Calculated properties

formula; symmetry; system; theory; remark; result
gaseous WCl5(NCMe); -; NCMe: acetonitrile; ωB97M-V//PBE0-D3(BJ); -; multiplicity of the most stable spin state 2
gas-phase dissociative electron attachment e⁻ + MoCl2(NMe2) → MoCl2 + NMe2⁻; -; -; PBE0-D3(BJ)//ωB97X-D3(BJ); not checked against measurements; minimum energy thermochemically required for the reaction at 0 K 2.93 eV
SiCl2(ads) → SiCl(ads) + Cl(ads) on the Ni(111) surface; -; -; r2SCAN+rVV10//rev-vdW-DF2; not checked against measurements; reaction energy with each species adsorbed separately -0.67 eV
an extra Rb atom in hydrogenated amorphous silicon nitride (SiN:H) with 20% H; -; charge +1, mean over cells' lowest sites; r2SCAN meta-GGA; "the glass is a bond-switching model; the guest binds to a flaw of the glass in some cells"; "net atomic charge of Rb from Bader analysis 0.83 e; M_tot 0 μ_B"
gas-phase dissociative ionization e⁻ + SiMe2(NH2) → SiMe(NH2) + CH3⁺ + 2 e⁻; -; -; CCSD(T)//ωB97X-D3(BJ); not checked against measurements; minimum energy thermochemically required for the reaction at 0 K 11.84 eV
bare tungsten(110); -; "tetrakis(dimethylamido)hafnium adsorbed on a full inhibitor layer of benzaldehyde (bound by benzaldehyde → C7H5O* + ½ H2; 2.0 per nm²), less one molecule per cell,, 1.48 nm² of surface per supercell"; transition-state theory on r2SCAN+rVV10; "not checked against measurements; with estimated vibrations"; "Arrhenius E_a for molecular desorption at 250 °C 2.57 eV; log10 of the pre-exponential for desorption of the adsorbed molecule without reaction, in s⁻¹, at 250 °C 23.7; log10 of the first-order rate constant for molecular desorption in s⁻¹ at 150 °C -7.0; log10 of the first-order rate constant for molecular desorption in s⁻¹ at 250 °C -1.1; log10 of the first-order rate constant for molecular desorption in s⁻¹ at 350 °C 2.9"
gas-phase ligand exchange between VOCl3 and Zn(C2H5)2 to form VO(C2H5)Cl2 and Zn(C2H5)Cl; -; -; ωB97M-V//ωB97X-D3(BJ); -; "Eckart tunneling coefficient of the highest-lying transition state at 100 °C 1; Eckart tunneling coefficient of the highest-lying transition state at 200 °C 1; Eckart tunneling coefficient of the highest-lying transition state at 300 °C 1; Eckart tunneling coefficient of the highest-lying transition state at 400 °C 1"
Al(C2H5)Br/Al3Sc(111) with mixed Al/Sc termination; -; -; RPBE//rev-vdW-DF2; the same calculation in rev-vdW-DF2 missed its lab check; formation energy relative to Al(s), HBr(g), CH4(g) and H2(g) -0.20 eV
Ta2C; P-3m1; interstitial H, under 1 bar of H2, if no compound forms; RPBE on rescaled r2SCAN geometries; not checked against measurements; "log10 of the equilibrium concentration of dissolved H in atoms per host atom at 100 °C -3.0; log10 of the equilibrium concentration of dissolved H in atoms per host atom at 400 °C -3.2; log10 of the equilibrium concentration of dissolved H in atoms per host atom at 800 °C -3.3"
reaction LuF(g) + e⁻ → Lu⁺(g) + F⁻(g) + e⁻; -; -; PBE0-D3(BJ)//ωB97X-D3(BJ); not checked against measurements; minimum energy thermochemically required for the reaction at 0 K 9.48 eV
beta-Ga2O3; C2/m; Ge on Ga's site next to a vacancy of Ga, charge -1, spin 1/2, on the Ga site with 4 O at a mean 1.84 Å and the Ga site with 4 O at a mean 1.84 Å, about Cs symmetry, nucleus: O with 3 Ga at 1.84 to 1.96 Å, 2.47 Å from the atom with the most spin; HSE06 hybrid DFT; this charge is never the stable one; "¹⁷O HFC principal value A_ii (lowest in magnitude) -1.81 MHz; ¹⁷O A-tensor eigenvalue of intermediate magnitude -1.88 MHz; largest-magnitude principal value of the ¹⁷O hyperfine tensor -27.2 MHz; core correction A_1c to the ¹⁷O Fermi-contact hyperfine coupling 6.58 MHz"
Pca21-phase ZrO2 doped with 12.5% Gd and 6.25% Si (cation-site basis) and containing 3.12% compensating O vacancies (O-site basis); -; fully relaxed, one Zr26Gd4Si2O62 special quasirandom structure (SQS), single-domain, x_1 along the long axis and x_3 along P, with P referenced to fluorite; r2SCAN+rVV10; "not checked against measurements; the polar phase is strongly distorted"; "stress-form piezoelectric constant (e31) 1.57 C/m2; stress-form piezoelectric constant (e32) -0.54 C/m2; stress-form piezoelectric constant (e15) 0.16 C/m2; stress-form piezoelectric constant (e24) 0.86 C/m2"
gas-phase dissociative ionization e⁻ + Sn(O)Me2 → SnMe2 + O⁺ + 2 e⁻; -; -; PBE0-D3(BJ)//ωB97X-D3(BJ); not checked against measurements; minimum energy thermochemically required for the reaction at 0 K 17.37 eV
MgAlSi; Pnma; -; r2SCAN meta-GGA; not checked against measurements; "ρλ along the a axis at constant λ 38.3 ×10⁻¹⁶ Ω m²; ρλ along the b axis at constant λ 10.1 ×10⁻¹⁶ Ω m²; product of bulk resistivity and electron mean free path for current along c, with constant mean free path 12.9 ×10⁻¹⁶ Ω m²; direction-averaged ρ₀λ product (constant mean free path approximation) 14.8 ×10⁻¹⁶ Ω m²"
alpha-quartz SiO2; P3_221; C_Si–V_O complex, charge +1, spin 1/2, about C1 symmetry, nucleus: O with 1 C at 1.28 Å and 1 Si at 1.71 Å, 4.05 Å from the atom with the most spin; HSE06 hybrid DFT; this charge is never the stable one; "¹⁷O HFC principal value A_ii (lowest in magnitude) -3.23 MHz; ¹⁷O A-tensor eigenvalue of intermediate magnitude -3.26 MHz; largest-magnitude principal value of the ¹⁷O hyperfine tensor -4.76 MHz; core correction A_1c to the ¹⁷O Fermi-contact hyperfine coupling 0.14 MHz"
SiO2/Si(111) stack; -; "Si atom (bonded to 1 H at 1.49 Å and 3 Si at 2.34 to 2.35 Å; 0.8 Å into the Si from the interface) in a stack"; HSE06 hybrid DFT; one small model of the interface; q_IAO(Si) in the ground state 0.11 e
perovskite CaTiO3 with 4 Sn for Ti in 8 formula units; -; one quasi-random cell, stress-free, space group P1; r2SCAN+rVV10; not checked against measurements; maximum oxygen offset with respect to its site in the ideal structure 0.66 Å
CHC/TiN(100) with mixed N/Ti termination; -; -; rev-vdW-DF2; -; "net charge of the adsorbed species by Bader analysis -0.67 e; work-function difference between the surface with and without the adsorbate, one adsorbate per 1.07 nm² 0.56 eV; largest harmonic frequency of the adsorbed species 3343 cm-1"
amorphous SiBCN with 8 at.% H (Si28B24N54C8H10 model); -; reaction Si-C + NH3 → Si-NH2 + H-C of one molecule with one Si-C bond, at one 1.77 Å bond picked for a low transition state and for a low product, with the attacked Si bonded to 2 N and 1 C, and the leaving C to 1 B and 2 Si at angles of 110° and 117° to the bond; rev-vdW-DF2 on r2SCAN+rVV10 geometries; "the same calculation in r2SCAN+rVV10 missed its lab check on reaction energies; the glass is a bond-switching model; other bonds change too; this glass's gap and easiest reactions may be those of defects; the attacked bond doesn't fully break"; energy change on reaction, starting from the free gas and the gas-free glass (negative when favoured) -2.43 eV
otherwise Cl-covered Si(001)-2×1; -; reaction AsH2C(CH3)3(g) → AsHC(CH3)3* + H* (dissociative adsorption) at the two atoms of one dimer (bare Si and bare Si), 2.36 nm² cell; transition-state theory on r2SCAN+rVV10; this method missed its lab check on barriers; "log10 of the first-order rate constant in s⁻¹ for barrier crossing from the adsorbed state at 400 °C 8.4; log10 of the first-order rate constant in s⁻¹ for barrier crossing from the adsorbed state at 600 °C 9.5; log10 of the first-order rate constant in s⁻¹ for barrier crossing from the adsorbed state at 800 °C 10.2; log10 of the first-order rate constant in s⁻¹ for barrier crossing from the adsorbed state at 1000 °C 10.6"
polar orthorhombic (Pca21) ZrO2 with Ga on 12.5% of the cation sites and compensating vacancies on 3.12% of the O sites; -; stress-free, one quasi-random Zr28Ga4O62 cell; r2SCAN+rVV10; the polar phase is strongly distorted; "average QTAIM atomic charge of Ga 2.00 e; average QTAIM atomic charge of Zr 2.68 e; average QTAIM atomic charge of O -1.34 e"
MoONCl3 adsorbed on Mo/N-terminated β-Mo2N(001); -; -; RPBE//rev-vdW-DF2; "the same calculation in rev-vdW-DF2 missed its lab check; some starts fell apart, so it may be short-lived"; E_form (ref. Mo(s), HCl(g), NH3(g), H2O(g), H2(g)) -2.78 eV
hydroxylated anatase TiO2(001), OH_t density = 4.7 nm⁻² (t = terminal); -; "reaction O-TiCl3* + H2O → O-TiCl2(OH)* + HCl (co-reactant's ligand exchange; following O-H* + TiCl4 → O-TiCl3* + HCl; the grafted Ti is bonded to one O and one OH of the surface), slab model with a 1.28 nm² lateral cell"; r2SCAN+rVV10; other bonds change too; ΔZPE of reaction (separated reactants → separated products) -0.06 eV
gas-phase reaction CF3CHCHC(CF3)O → CF2CCHC(CF3)O + HF; -; -; r2SCAN+rVV10//PBE0-D3(BJ); the same calculation in ωB97M-V missed its lab check on main-group barriers; one-step enthalpy of activation, 298 K 289.1 kJ/mol
Rh(CH2CHCHCH2)_ads → Rh_ads + CH2CHCHCH2_ads on rhodium (211); -; -; harmonic transition-state theory on rev-vdW-DF2; "this method missed its lab check on barriers; the saddle is mainly another motion than the bond's breaking"; "base-10 logarithm of the forward reaction rate constant in s⁻¹ at 200 °C 9.0; base-10 logarithm of the forward reaction rate constant in s⁻¹ at 300 °C 9.6; base-10 logarithm of the forward reaction rate constant in s⁻¹ at 400 °C 10.1; log10 of the reverse rate coefficient in s⁻¹ per surface site at 300 °C, for unit coverages of the reacting species 8.8"
amorphous In-Ga-Zn oxide (In:Ga:Zn = 5:1:3); -; hydroxyl's H at interstitial H (charge +1); HSE06 on r2SCAN geometries; "such values missed their lab check, which had only other elements; a learned potential made the glass; some sites aren't minima in HSE06; some sites include a lasting rearrangement of the glass"; "magnitude of the ²H NQCC C_Q, 16-site average 0.229 MHz; minimum magnitude of the ²H quadrupolar coupling constant C_Q over 16 sites 0.181 MHz; unsigned quadrupolar coupling C_Q of the ²H nucleus, greatest value among 16 sites 0.303 MHz; ²H C_Q magnitude std. dev. (1σ, 16 sites) 0.048 MHz; unsigned quadrupolar coupling C_Q of the ²H nucleus, average of the 6 sites where its oxygen atom has bonds to 2 In and 1 Zn 0.248 MHz; size of the quadrupole coupling C_Q of ²H (mean over the 5 sites where its O is bonded to 3 In) 0.221 MHz"
gas-phase reaction GeMe3(GeH3) → GeMe3 + GeH3; -; -; a collision-limit estimate on ωB97M-V//PBE0-D3(BJ); not checked against measurements; "log10 k_∞ (s⁻¹), upper bound, 200 °C -13.4; log10 k_∞ (s⁻¹), upper bound, 300 °C -7.9; log10 k_∞ (s⁻¹), upper bound, 400 °C -4.0"
indium zinc oxide (amorphous, 5 In per 1 Zn); -; "In atom (bonded to 5 O; 2.72 Å from the defect) at interstitial H (charge -1; as a hydroxyl; nearest metals In at 2.4 Å, In at 2.7 Å, In at 2.7 Å, In at 2.7 Å and In at 2.8 Å)"; LAK on r2SCAN geometries; "such values missed their lab check, which had only other elements; a learned potential made the glass; it may ionize in a larger cell; metals trap two of the electrons, and in HSE06 such forms are almost never as stable as charge +1"; quadrupole coupling constant C_Q of ¹¹⁵In 166 MHz
Ti adatom, S side, on free-standing monolayer Janus 2H-MoSSe; -; -; HSE06 hybrid DFT; -; "maximum stable charge state 2 e; most negative stable charge state 0.00 e"
CrO2Cl2 + SiH4 → CrO2(SiH3)Cl + HCl (silylation, gas phase); -; -; ωB97X-D3(BJ); -; "new H–Cl bond length in the second product 1.28 Å; MBO of the newly formed H–Cl bond in product 2 0.99"
the gas-phase dissociation Ir(Me-amd)(CO)2⁻ → Ir(Me-amd)(CO)⁻ (rearranged) + CO; -; Me-amd: N,N'-dimethylacetamidinato; ωB97M-V//ωB97X-D3(BJ); not checked against measurements; D(0 K) 1.43 eV
a-HfO2 with an OH site density of 6.7 sites/nm²; -; "reaction Ru(tmm)(CO)3 → Ru(tmm)(CO)2* + CO (Ru(tmm)(CO)3 = tricarbonyl(trimethylenemethane)ruthenium) at a full inhibitor layer of 3-hexyne (bound by hexyne + H* → C6H11*; 2.5 per nm²), less one molecule per cell,, 1.19 nm² of surface per supercell"; ωB97M-V//r2SCAN+rVV10; "not checked against measurements; one patch of a glass that a learned potential made"; "E_TS relative to the separated reactants 0.92 eV; barrier height measured from the adsorbed state 1.80 eV; shift of the transition-state energy by the inhibitor, inhibited less uninhibited surface, each at its best site 0.21 eV; ΔE_rxn (separated reactants → adsorbed products) 0.75 eV; energy of the separated products relative to the separated reactants 0.83 eV"